compound & symmetry & functional & result \\
\hline
Ac$_{2}$CN$_{2}$S$_{2}$ & C2/m, #12 & r2SCAN & gap slope with pressure -15.8 meV/GPa; calculated gap slope with log volume 1.07 eV; calculated least direct gap slope with log volume 0.13 eV; hydrostatic bulk modulus 67.6 GPa \\
K3SiF7 & P4/mbm & r2SCAN & gap slope with pressure 155 meV/GPa; calculated gap slope with log volume -5.50 eV; calculated least direct gap slope with log volume -5.50 eV; hydrostatic bulk modulus 35.4 GPa \\
Ca8As5I & I-4 & r2SCAN+rVV10 & gap slope with pressure -25.2 meV/GPa; calculated gap slope with log volume 1.15 eV; calculated least direct gap slope with log volume 1.61 eV; hydrostatic bulk modulus 45.5 GPa \\
C7H16ClNO4 & P21 & r2SCAN+rVV10 & gap slope with pressure 87.1 meV/GPa; calculated gap slope with log volume -1.56 eV; calculated least direct gap slope with log volume -1.29 eV; hydrostatic bulk modulus 17.9 GPa \\
SnScAuS$_{3}$ & Pnma, #62 & r2SCAN & gap slope with pressure -78.2 meV/GPa; calculated gap slope with log volume 4.04 eV; calculated least direct gap slope with log volume 3.31 eV; hydrostatic bulk modulus 51.7 GPa \\
PdSrP$_{2}$O$_{7}$ & Imma, #74 & r2SCAN & gap slope with pressure -35.5 meV/GPa; calculated gap slope with log volume 2.33 eV; calculated least direct gap slope with log volume 2.29 eV; hydrostatic bulk modulus 65.6 GPa \\
LaBa$_{2}$SbO$_{6}$ & R$\bar{3}$, #148 & r2SCAN & gap slope with pressure 62.3 meV/GPa; calculated gap slope with log volume -7.95 eV; calculated least direct gap slope with log volume -7.95 eV; hydrostatic bulk modulus 128 GPa \\
NiTiVS4 & Cm & r2SCAN & gap slope with pressure -16.3 meV/GPa; calculated gap slope with log volume 1.32 eV; calculated least direct gap slope with log volume 1.21 eV; log moment slope with log volume 0.86; hydrostatic bulk modulus 81.2 GPa \\
TaSeO$_{5}$ & P1, #1 & r2SCAN & gap slope with pressure 78.3 meV/GPa; calculated gap slope with log volume -2.45 eV; calculated least direct gap slope with log volume -2.08 eV; hydrostatic bulk modulus 31.3 GPa \\
GdLiP$_{4}$O$_{12}$ & C2/c, #15 & r2SCAN & gap slope with pressure 84.0 meV/GPa; calculated gap slope with log volume -4.90 eV; calculated least direct gap slope with log volume -4.75 eV; log moment slope with log volume 0.00; hydrostatic bulk modulus 58.3 GPa \\
MnLaSbO & P4/nmm, #129 & r2SCAN & gap slope with pressure -9.6 meV/GPa; calculated gap slope with log volume 0.61 eV; calculated least direct gap slope with log volume 0.91 eV; log moment slope with log volume 0.28; hydrostatic bulk modulus 63.4 GPa \\
Cs2NaInH6 & Fm-3m & r2SCAN & gap slope with pressure 68.7 meV/GPa; calculated gap slope with log volume -1.62 eV; calculated least direct gap slope with log volume -2.29 eV; hydrostatic bulk modulus 23.5 GPa \\
ScYTe$_{3}$ & P2$_{1}$/m, #11 & r2SCAN+rVV10 & gap slope with pressure -95.1 meV/GPa; calculated gap slope with log volume 3.32 eV; calculated least direct gap slope with log volume 3.79 eV; hydrostatic bulk modulus 34.9 GPa \\
ScBaSe$_{2}$F & P4/mmm, #123 & r2SCAN & gap slope with pressure -10.0 meV/GPa; calculated gap slope with log volume 0.66 eV; calculated least direct gap slope with log volume -0.03 eV; hydrostatic bulk modulus 66.2 GPa \\
ScAgSrF$_{6}$ & P$\bar{3}$1c, #163 & r2SCAN & gap slope with pressure -8.2 meV/GPa; calculated gap slope with log volume 0.43 eV; calculated least direct gap slope with log volume 0.43 eV; hydrostatic bulk modulus 52.1 GPa \\
CuSrN & C2/c, #15 & r2SCAN & gap slope with pressure -8.3 meV/GPa; calculated gap slope with log volume 0.57 eV; calculated least direct gap slope with log volume 0.57 eV; hydrostatic bulk modulus 68.5 GPa \\